Computed values

wurtzite InSb [P63mc], (10-10) surface, 16.2 Å film
functional: LAK
E_vac − E_VBM: 4.68 eV
experiment: InSb (F-43m): ionisation energy = 4.77 eV

SrTe2(001) [Pa-3, No. 205], slab thickness = 7.9 Å
functional: HSE06@PBE
E_vac − E_VBM: 5.64 eV

SnGeSSe [R3m], (11-20) surface, 6.0 Å film
functional: HSE06@PBE
E_vac − E_VBM: 4.64 eV

ordered LiCl0.75Br0.25(11-20) [R-3m, No. 166], slab thickness = 7.4 Å
functional: PBE
E_vac − E_VBM: 6.58 eV

ordered In0.5Ga0.5N(010) [Cm, No. 8], slab thickness = 8.4 Å
functional: HSE06@PBE
E_vac − E_VBM: 6.20 eV

NaSnP(11-20) [P6_3mc, No. 186], slab thickness = 3.9 Å
functional: PBE
E_vac − E_VBM: 3.91 eV

CdI2-type MgBr2, 2D sheet, N = 4 layers
functional: HSE06
E_vac − E_VBM: 8.12 eV

ordered Hf0.5Ti0.5S3, 2D sheet
functional: PBE
remark: doubtful
E_vac − E_VBM: 5.57 eV